We ran r²SCAN on SbF5 in #15 and found that its r2SCAN band gap without spin-orbit coupling is 4.84 eV.

We ran r²SCAN on LiNpO2(PO4) in #2 and found that its energy offset ΔE to the next same-spin valence band is 0.00 eV and its energy distance to the opposite-spin VBM is 0.71 eV.

When La4AuGe3 in Pmm2 is calculated with r²SCAN, the D(E_F) is 0.51 per eV per atom.

We ran r²SCAN on YCoGe in #62 and found that its cell volume per atom is 17.9 Å³ per atom.

We ran r²SCAN on ZrFePt6 in P4/mmm and found that its maximum ρλ over the transport axes is 23.2 ×10⁻¹⁶ Ω m².

When Ni6In2C in P4/mmm is calculated with r²SCAN, the reflectivity at 450 nm is 39 %, the reflectivity at 550 nm is 50 %, the reflectivity at 633 nm is 55 % and the reflectivity at 650 nm is 56 %.

We ran r2SCAN+rVV10 on Mg3ZnTe4 in P-43m and found that its ⟨q_Bader⟩(Mg) is 1.60 e, its ⟨q_Bader⟩(Zn) is 0.64 e and its ⟨q_Bader⟩(Te) is -1.36 e.

We ran r2SCAN+U on Ba3NiOs2O9 in #164 and found that its 2p-projected electron count per O site in the occupied bands is 5.1 and its VBM-referenced center of mass of the occupied O 2p partial DOS is -3.70 eV.